Calculated properties

| Crystal | Space group | Method | Remark | Formation energy from the elements [eV/atom] |
|---|---|---|---|---|
| HfScIr2 | Pm-3m, cubic | MS-B86bl | doubtful: it includes the strain energy of another functional's geometry | -0.95 |
| ordered Hg0.2Zn0.8S0.6Se0.4 | Imm2, orthorhombic | PET-OMat-S (machine-learned potential) | - | -0.63 |
| Ce2IrGe | P21/m, monoclinic | BEEF-vdW | doubtful: it includes the strain energy of another functional's geometry | -0.74 |
| MgSc2ZrO | P4/mmm, tetragonal | RPA@r²SCAN | - | -1.22 |
| InYS2 | Cmme, orthorhombic | BEEF-vdW | doubtful: it includes the strain energy of another functional's geometry | -1.25 |
| Au12InSn2 | I4/m, tetragonal | DFT-r2SCAN | - | -0.04 |
| HfNbS2Te2 | P3m1, trigonal | MS-PBEl | doubtful: it includes the strain energy of another functional's geometry | -0.90 |
| In2SnSe3 | P21/m | r²SCAN+rVV10 | - | -0.50 |